According to r²SCAN, harmonic, Pr2MgNiO6 in P31c has a square root of the one-axis MSD of nickel atoms at 298 K calculated with the r²SCAN functional of 0.056 Å.